According to RPBE, Ge DB with Ge_2O backbonding near the GeO2/Ge(001) interface (0.9 Å into the Ge from interface 1, total charge 0, reaction: among the atoms of Ge-H + HCl, a step that breaks Ge-H and O-H and forms Ge-Cl and H-H) (remark: one path at one site in one model; not checked against measurements) has an energy of the reaction's starting structure, taking the isolated uncharged passivated site plus HCl in vacuum as zero of 1.12 eV. At the RPBE level, Si DB with Si_2O backbonding near the Al2O3/Si(001) interface (0.6 Å into the Si from interface 1, the upper (001) face of Si against Al2O3, total charge 0, reaction: among the atoms of Si-H + HCl, a step that breaks Si-H and O-H and forms Si-Cl, Al-O and H-H) (remark: one path at one site in one model; not checked against measurements) shows an energy of the reaction's starting structure, taking the isolated uncharged passivated site plus HCl in vacuum as zero of 1.00 eV.